Calculated properties

1. single Ta atom on freestanding pristine monolayer 1H-MoTe2, at the global energy minimum: r2SCAN+rVV10 out-of-plane distance from the centre plane of the sheet 0.00 angstrom, Bader charge of Ta 1.17 e, Hirshfeld-partitioned spin magnetization on Ta 0.13 Bohr magnetons, total magnetisation 1 Bohr magnetons, nearest-neighbour Ta–Mo distance 2.65 angstrom, nearest-neighbour Ta–Te distance 2.72 angstrom
2. single Co adatom on a free-standing pristine 1T-ZrS2 monolayer, saddle-point geometry for through-sheet diffusion: r2SCAN+rVV10 out-of-plane distance from the centre plane of the sheet 0.13 angstrom, Bader charge of Co 0.18 e, Hirshfeld-partitioned spin magnetization on Co 1.08 Bohr magnetons, total magnetisation 1 Bohr magnetons, nearest-neighbour Co–S distance 2.12 angstrom, nearest-neighbour Co–Zr distance 2.36 angstrom
3. single Pb atom on freestanding monolayer 1H-MoS2 with a V_Mo defect, relaxed adsorption geometry: r2SCAN+rVV10 (remark: this method missed its lab check) out-of-plane distance from the centre plane of the sheet 3.00 angstrom
4. one Re atom on free-standing monolayer 1H-TaS2 with two S vacancies, one in each face and as close as they can be, at the transition state for passing through: rev-vdW-DF2 out-of-plane distance from the centre plane of the sheet 0.20 angstrom, Bader charge of Re -0.62 e, Hirshfeld-partitioned spin magnetization on Re 0.37 Bohr magnetons, total magnetisation 0.31 Bohr magnetons, nearest-neighbour Re–Ta distance 2.37 angstrom, sheet distortion energy (E_dist) 1.03 eV
5. one Ta adatom on free-standing 1L 1H-MoS2 with one substitutional Nb (Nb_Mo), saddle-point geometry for through-sheet diffusion: r2SCAN+rVV10 out-of-plane distance from the centre plane of the sheet 0.68 angstrom, Bader charge of Ta 1.57 e, Hirshfeld-partitioned spin magnetization on Ta 0.00 Bohr magnetons, total magnetisation 0 Bohr magnetons, nearest-neighbour Ta–S distance 2.25 angstrom, nearest-neighbour Ta–Mo distance 2.50 angstrom
6. isolated Ti atom on a suspended pristine GaS monolayer, at the global energy minimum: r2SCAN+rVV10 (remark: a lower state that displaces an atom of the sheet isn't counted) out-of-plane distance from the centre plane of the sheet 0.00 angstrom, Bader charge of Ti 1.04 e, Hirshfeld-partitioned spin magnetization on Ti 1.32 Bohr magnetons, total magnetisation 2 Bohr magnetons, nearest-neighbour Ti–Ga distance 2.47 angstrom, nearest-neighbour Ti–S distance 2.64 angstrom
7. one Mo atom on a free-standing 1H-WSe2 monolayer with an Se tetravacancy, two adjacent sites vacant in both the top and bottom faces, relaxed adsorption geometry: r2SCAN+rVV10 (remark: this method missed its lab check) out-of-plane distance from the centre plane of the sheet 1.48 angstrom
8. isolated Ni atom on a suspended pristine GaS monolayer, saddle-point geometry for through-sheet diffusion: r2SCAN+rVV10 out-of-plane distance from the centre plane of the sheet 0.84 angstrom, Bader charge of Ni 0.03 e, Hirshfeld-partitioned spin magnetization on Ni 0.00 Bohr magnetons, total magnetisation 0 Bohr magnetons, nearest-neighbour Ni–Ga distance 2.23 angstrom, nearest-neighbour Ni–S distance 2.37 angstrom
9. one Au atom on suspended graphene with a C mono-vacancy under 2% tensile biaxial strain, relaxed adsorption geometry: r2SCAN+rVV10 (remark: this method missed its lab check) out-of-plane distance from the centre plane of the sheet 1.37 angstrom
10. isolated Rh atom on suspended single-layer h-BN containing a hexavacancy whose 6 edge atoms are each passivated by one H, relaxed adsorption geometry: r2SCAN+rVV10 (remark: this method missed its lab check) out-of-plane distance from the centre plane of the sheet 1.68 angstrom
11. Cs single atom on freestanding graphene with a V_6 hole (one C6 ring removed) edged by 6 substitutional O atoms, saddle-point geometry for through-sheet diffusion: r2SCAN+rVV10 out-of-plane distance from the centre plane of the sheet 0.00 angstrom, Bader charge of Cs 0.92 e, nearest-neighbour Cs–O distance 2.84 angstrom, sheet distortion energy (E_dist) 0.10 eV
12. one Au atom on a free-standing 1H-WSe2 monolayer with an Se tetravacancy, two adjacent sites vacant in both the top and bottom faces, saddle-point geometry for through-sheet diffusion: r2SCAN+rVV10 out-of-plane distance from the centre plane of the sheet 0.00 angstrom, Bader charge of Au -0.81 e, Hirshfeld-partitioned spin magnetization on Au 0.10 Bohr magnetons, total magnetisation 1 Bohr magnetons, nearest-neighbour Au–W distance 2.45 angstrom, sheet distortion energy (E_dist) 3.27 eV